{"formula": "(010)-oriented Ca2AlBiO6 surface", "sg": "P2_1/c, monoclinic", "case": "8.4 Å film", "xc": "HSE06", "conduction band minimum below the vacuum level [eV]": 4.80}
{"formula": "(110)-oriented BaPdS2 surface", "sg": "Cmcm, orthorhombic", "case": "17.0 Å film", "xc": "r²SCAN", "conduction band minimum below the vacuum level [eV]": 2.92}
{"formula": "(11-20)-oriented In3Ga2As4Sb surface", "sg": "R3m, rhombohedral", "case": "6.4 Å film", "xc": "HSE06", "conduction band minimum below the vacuum level [eV]": 4.35}
{"formula": "(11-20)-oriented MgCd3SeTe3 surface", "sg": "P3m1, trigonal", "case": "4.5 Å film", "xc": "r²SCAN", "conduction band minimum below the vacuum level [eV]": 3.22}